Calculated properties

r2SCAN+rVV10 run on bare C-type (bixbyite) Y2O3(111), etch step *Y + *OH + HCl(g) → *Y-Cl + H2O(g) (HCl turning OH into H2O; once the site has reacted with 1 HCl), simulation box with 1.94 nm² in-plane area finished: equilibrium length of the product's new Y-Cl bond = 2.80 Å